First-principles data

Compound & Case & Functional & Remark & Result \\
\hline
the reaction Al(CH3)F2* → Al(CH3)F* + F* on Al/Ru-terminated RuAl(110) & - & RPBE//rev-vdW-DF2 & the top lies below the separated reactants or products & ETS − EIS, with the adsorbed reactant as initial state 0.52 eV; transition-state energy referenced to the vapour-phase reactant -0.29 eV \\
reaction cyclo[C(CH3)N(CH3)SiN(CH3)]* → SiN(C(CH3)(NCH3))(CH3)* on Ni/Si-terminated NiSi(010) (axes b < a < c) & - & RPBE//rev-vdW-DF2 & - & ETS − EIS, with the adsorbed reactant as initial state 0.15 eV \\
H loss from adsorbed HCHO to give HCO* and H* on Mo(110) after preadsorption of 2.3 C5H5 per nm² & cell cross-section 1.75 nm^2 & optB88-vdW//rev-vdW-DF2 & the same calculation in rev-vdW-DF2 missed its lab check on clean surfaces' barriers & ETS − EIS, with the adsorbed reactant as initial state 0.39 eV; reverse activation energy relative to the separately adsorbed products 0.75 eV \\
O-elimination step cyclo[C(CH3)(O)CHCHCHCH]* → (MeCp)* + O* on a Rh(100) slab & - & RPBE//rev-vdW-DF2 & - & ETS − EIS, with the adsorbed reactant as initial state 0.73 eV \\